{"formula": "gas-phase EI fragmentation SeCl(NiPr2) + e⁻ → [NiPr2]⁺ (rearrangement ion) + SeCl + 2e⁻", "xc": "PBE0-D3(BJ)//ωB97X-D3(BJ)", "remark": "not checked against measurements", "thermochemical threshold energy at 0 K [eV]": 6.93}